Crystal & Symmetry & System & Method & Remark & Result \\
\hline
zinc-blende Si$_{0.5}$Ge$_{0.5}$ & F$\bar{4}$3m & native Ge interstitial, an ordered alloy, in its lowest form at each charge & DFT-HSE06 & the same atoms are lower as another defect; not checked against measurements & transition level above valence band (+2/0) 0.47 eV; pressure coefficient of the transition level's height above the valence band (+2/0) -7 meV/GPa; pressure coefficient of the transition level's depth below the conduction band (+2/0) -10 meV/GPa \\
wurtzite GaN & P63mc & Sc on Ga's site next to a vacancy of N, net spin 1 μB at charge +2 and 0 μB at charge +1 & DFT-r2SCAN & one charge would lose its carrier to a band; from an extrapolated curve; such barriers missed their lab check, and real ones can be far lower & Marcus capture barrier (electron capture at charge +2) 1.15 eV; Marcus capture barrier (hole capture at charge +1) 0.24 eV \\
CH$_2$C(O)CHC(CH)O adsorbed on Ru(0001) with an O precoverage of 3.9 nm⁻² & - & 1.02 nm² cell & RPBE//rev-vdW-DF2 & the same calculation in rev-vdW-DF2 missed its lab check on clean surfaces & formation energy (against CH4(g), H2O(g) and H2(g)) 8.24 eV; change in adsorption energy from the clean surface (positive if weaker) 0.85 eV \\
AlN, layered hexagonal, buckling suppressed by constraint, Sc dopant on 25% of cation sites & - & stress-free, one quasi-random Al36Sc12N48 cell & DFT (LDA) & - & lattice constant a 3.374 Å; lattice constant c 4.200 Å \\
(Lu,Ta)-codoped Hf$_{0.5}$Zr$_{0.5}$O$_2$ in the non-polar Pbcn phase, with Lu on 6.25% and Ta on 6.25% of cation sites & - & stress-free, one quasi-random Hf14Zr14Lu2Ta2O64 cell & DFT-PBEsol & not checked against measurements & shortest edge of the pseudocubic cell 4.942 Å; middle edge of the pseudocubic cell 5.204 Å; longest edge of the pseudocubic cell 5.709 Å \\
pristine ($\bar{1}$11) facet of m-ZrO$_2$ & - & surface O atom (bonded to 3 Zr, and to Hf of the adsorbate; 0.5 Å below the adsorbate-free surface's top heavy atom) beside the adsorbed product of the step Hf(NEtMe)4 → Hf(NEtMe)3* + NEtMe*, coverage 0.75 per nm² & r2SCAN ΔSCF on r2SCAN+rVV10 geometries & its lab check passed, but had no case like this; the product may have lower forms & core-level O 1s binding energy (from the vacuum level of the adsorbate-free surface, calibrated to one measured line) 535.00 eV; core-level O 1s binding-energy shift (relative to the substrate's own line) -0.15 eV; initial-state part of the O 1s shift (relative to the substrate's own line) -0.06 eV; final-state (screening) part of the O 1s shift (relative to the substrate's own line) -0.09 eV \\
gas-phase ion-pair formation e⁻ + GaEtCl → GaEt⁺ + Cl⁻ + e⁻ & - & - & ωB97M-V//ωB97X-D3(BJ) & not checked against measurements & thermochemical threshold energy at 0 K 6.78 eV \\
CuAu-I ordered InGaAs2 & P-4m2 & vacancy of In, net spin 2 μB at charge -1 and 1 μB at charge -2 & DD-r2SCAN & such barriers missed their lab check, and real ones can be far lower & classical capture barrier from the configuration-coordinate curves (electron capture at charge -1) 0.00 eV; Marcus capture barrier (electron capture at charge -1) 0.00 eV; Marcus capture barrier (hole capture at charge -2) 0.24 eV \\
cubic indium(III) oxide & - & vacant In site adjacent to a vacant O site, in its lowest form at each charge & DFT-HSE06 & not checked against measurements & change in formation energy at a hydrostatic volume change of -1.5% (charge -1, Fermi level at the valence band top) 60 meV; change in formation energy at a hydrostatic volume change of +1.5% (charge -1, Fermi level at the valence band top) -81 meV; change in formation energy at -2% biaxial strain in the (001) plane in the most favourable orientation (charge -1, Fermi level at the valence band top) -44 meV; change in formation energy at +2% biaxial strain in the (001) plane in the most favourable orientation (charge -1, Fermi level at the valence band top) -239 meV; change in formation energy at -1% strain under uniaxial stress along [110] in the most favourable orientation (charge -1, Fermi level at the valence band top) -35 meV; change in formation energy at +1% strain under uniaxial stress along [110] in the most favourable orientation (charge -1, Fermi level at the valence band top) -56 meV \\
one Cl atom replacing one O atom in amorphous In-Ga-Zn oxide (In:Ga:Zn atomic ratio 2:3:1) & - & charge -1, as a chloride ion, with two electrons trapped near it, with Cl bonded to Ga at 2.32 Å, In at 2.49 Å & DFT-r2SCAN & a learned potential made the glass; in a larger cell the conduction band may take its electrons & highest harmonic wavenumber of the defect's atoms, with the host held 317 cm-1; Bader charge of that Cl -0.65 e \\
clean Cu(111) & - & N atom (bonded to 3 C, and to Cu of the surface) of intact adsorbed NMe3, coverage 1.14 per nm² & r2SCAN ΔSCF on r2SCAN+rVV10 geometries & not checked against measurements & core-level N 1s binding-energy shift (relative to N bonded to 3 C in gaseous NMe3, after adding the adsorbate-free surface's work function) 0.06 eV; initial-state part of the N 1s shift (relative to N bonded to 3 C in gaseous NMe3, after adding the adsorbate-free surface's work function) 2.60 eV; final-state (screening) part of the N 1s shift (relative to N bonded to 3 C in gaseous NMe3, after adding the adsorbate-free surface's work function) -2.54 eV \\
reaction IrCl(CO)3(g) + Al(CH3)2Cl(g) + 1/2 H2(g) → Ir(s) + Al(CH3)Cl2(g) + 3 CO(g) + CH4(g) & - & - & CCSD(T) with measured sublimation enthalpies & - & reaction enthalpy at 298 K -0.35 eV \\
Al$_3$Pd$_2$ & P$\bar{3}$m1 & stoichiometric crystal & PBEsol + transition-state theory with r2SCAN vibrations & the same calculation in r2SCAN missed its lab check on diffusion in compounds; a lower path may exist & Arrhenius activation energy at 300 °C of the net-transport (not tracer) diffusivity of whole formula units (in the basal plane) 2.57 eV; log10 of the net-transport (not tracer) diffusivity of whole formula units in cm²/s at 100 °C (in the basal plane) -34.0; log10 of the net-transport (not tracer) diffusivity of whole formula units in cm²/s at 300 °C (in the basal plane) -21.9; log10 of the net-transport (not tracer) diffusivity of whole formula units in cm²/s at 400 °C (in the basal plane) -18.5 \\
Mo_6 cluster on a 1T-PtSe$_2$ monolayer & - & lowest flat-lying form & r2SCAN+rVV10 & the flat form isn't level & shortest Mo-Mo distance within the cluster 2.14 Å; shortest distance to a surface Se atom 2.43 Å; net Bader charge on the cluster 1.81 e; net Hirshfeld spin moment on the cluster 0.5 μB; adhesion energy against the free cluster frozen in this shape (positive if bound) 6.03 eV \\
sinoite (disilicon dinitride oxide) & - & N antisite on the O site adjacent to an O antisite on the N site, charge 0, C1 symmetry & RPBE at r2SCAN's lattice & - & mean distance from N to 2 Si neighbours (for the defect's N) 1.624 Å; mean distance from O to 2 Si neighbours (for the defect's O) 1.745 Å \\
dissociative electron attachment to gas-phase IrO(OH)$_2$ forming OH⁻ and IrO(OH) & - & - & CCSD(T)//ωB97X-D3(BJ) & not checked against measurements & thermochemical threshold energy at 0 K 0.97 eV \\
neutral Cl loss channel in DEA to gaseous SiCl(NH$_3$) leaving Si(NH$_3$)⁻ as a loosely bound complex & - & - & B2GP-PLYP-D3(BJ)//ωB97X-D3(BJ) & not checked against measurements & thermochemical threshold energy at 0 K 3.72 eV \\
IGZO & P2/m & substitutional Sn impurity at the Ga site adjacent to a vacant Zn site, Ga and Zn ordered in rows, charge 0, spin 1/2, about C1 symmetry, nucleus: In with 6 O at 2.13 to 2.21 Å, 2.2 Å from the atom with the most spin & PBEsol on HSE06 geometries & this charge is never the stable one & quadrupole coupling eQVzz/h of ¹¹⁵In 146 MHz; net spin on the atom (in its Voronoi cell) -0.004 electrons \\
ordered Ge$_{0.25}$Si$_{0.75}$ & P$\bar{4}$m2 & substitutional Cu impurity at the Si site, an ordered alloy, on the 2g site with 2 Si + 2 Ge neighbours at a mean 2.38 Å & DFT-HSE06 & less sure for a partly filled d or f shell; this method missed its lab check & transition level above valence band (0/-1) 0.46 eV; transition level below conduction band (0/-1) 0.46 eV \\
the reaction Ta((CH3)3CN)(NH3)* → Ta((CH3)3CN)(NH2)* + H* on N-terminated ε-TaN(10-11) & - & - & optB88-vdW//rev-vdW-DF2 & the same calculation in rev-vdW-DF2 missed its lab check & activation barrier from the adsorbed reactant 0.61 eV \\
ZrSi & Cmcm & jump of one host Si atom into a neighboring Si vacancy, 2.44 Å jump with fractional vector 0, -0.16, -0.5 & r2SCAN + a wind-force scattering model & this method missed its lab check; its sign is often wrong in transition metals & electron-wind coefficient K, the wind's effective charge times the resistivity (negative if pushed along the electron flow) (current along the jump) -97 μΩ cm; electron-wind coefficient K, the wind's effective charge times the resistivity (negative if pushed along the electron flow) (current along b) -131 μΩ cm; electron-wind coefficient K, the wind's effective charge times the resistivity (negative if pushed along the electron flow) (current along c) -73 μΩ cm \\
amorphous ZrO2 on amorphous SiO2 & - & O atom (bonded to 3 Zr at 2.05 to 2.14 Å; 1.4 Å into the amorphous ZrO2 from the interface) in a stack & HSE06 ΔSCF & atoms' shifts narrowly missed their lab check; one small model of the interface & core-level O 1s binding-energy shift (relative to the mean line inside the amorphous ZrO2) 0.20 eV \\
cyclo[C(CH)CHCHCHCH]* + O* → cyclo[C(C)CHCHCHCH]* + OH* on Rh(211) & - & - & optB88-vdW//rev-vdW-DF2 & the same calculation in rev-vdW-DF2 missed its lab check & activation barrier from the separately adsorbed reactants 0.85 eV \\
gas-phase dissociative electron attachment e⁻ + Mo(NtBu)H2 → Mo(NtBu)H⁻ + H & - & - & PBE0-D3(BJ)//ωB97X-D3(BJ) & not checked against measurements; a ground state's spin is unsure & thermochemical threshold energy at 0 K 2.05 eV \\
rhombohedral BaTiO3 & R3m & Hf on Ti's site, with the pure elements as reservoirs & r2SCAN with HSE06 band edges & not checked against measurements & formation energy with Fermi level in mid gap -1.08 eV; most stable charge with Fermi level in mid gap 0.00 e \\
a Si dangling bond (backed by two C and one N) near the interface of nitrided SiO2 on 4H-SiC(11-20) & - & 0.6 Å into the 4H-SiC from interface 1, total charge 0, reaction: Si-H + HF → Si-F + H2 & RPBE + transition-state theory with a kT/h prefactor & one path at one site in one model; not checked against measurements & log10 of the zero-point-corrected forward rate per second (at 125 °C) 0.5; log10 of the zero-point-corrected forward rate per second (at 400 °C) 5.8 \\
the gas-phase ion-pair formation e⁻ + SiFBr → SiBr⁺ + F⁻ + e⁻ & - & - & PBE0-D3(BJ)//ωB97X-D3(BJ) & not checked against measurements & thermochemical threshold energy at 0 K 10.23 eV \\
a-In–Ga–Zn–O with cation ratio In:Ga:Zn = 4:2:3 & - & O atom (bonded to 2 In, 1 Ga and 1 Zn; to 2 In and 1 Zn without the defect; 2.49 Å from the defect) at interstitial H (charge -1; as H on metal; nearest metals In at 1.8 Å, In at 2.1 Å, Zn at 2.5 Å, Ga at 2.5 Å and Zn at 3.2 Å) & DFT-r2SCAN & such values missed their lab check; a learned potential made the glass; usually not the lowest form at this charge & quadrupole coupling C_Q of ¹⁷O -1.93 MHz; field-gradient asymmetry η 0.48 \\
amorphous Al$_2$O$_3$ bearing 7.2 fluorine atoms per square nanometer & - & Al atom (in C2H6Al; bonded to 2 C, and to 2 F of the surface) of reacted AlMe3 (split into C2H6Al (on F) and CH3 (on Al)), coverage 0.90 per nm² & r2SCAN on r2SCAN+rVV10 geometries & one small patch, and a learned potential made the glass; the surface is metastable, as it has a lower form; other products may be lower & Bader charge of Al (ground state) 2.36 e; Bader charge of Al (with the core hole, counting its charge) 2.56 e; adsorbate's gain of Bader electrons with the core hole (which overstates the charge transfer) 0.15 \\
gaseous SnH2I & - & name: dihydridoiodotin & PBE0-D3(BJ)//ωB97X-D3(BJ) & not checked against measurements; probably a little low, as the bonds to iodine come out too short & vertical electron affinity 1.87 eV; anion vertical detachment energy 2.96 eV \\
gas-phase reaction AlHF2 → AlF2 + H & - & - & a collision-limit estimate on CCSD(T)//PBE0-D3(BJ) & not checked against measurements & log10 of an upper bound on the high-pressure rate constant in s⁻¹ (200 °C) -23.2; log10 of an upper bound on the high-pressure rate constant in s⁻¹ (300 °C) -16.2; log10 of an upper bound on the high-pressure rate constant in s⁻¹ (400 °C) -11.3 \\
monoclinic HfO2(010) between Mo(110) electrodes & - & O atom (bonded to 2 Mo at 2.15 to 2.27 Å and 2 Hf at 2.17 to 2.21 Å; 1.6 Å into the monoclinic HfO2(010) from the electrode's outer plane) in a stack & LAK ΔSCF on r2SCAN geometries & atoms' shifts narrowly missed their lab check; one small model of the interface; the oxide's binding energies are probably too high & core-level O 1s binding energy (from the Fermi level, calibrated to one measured line) 530.70 eV \\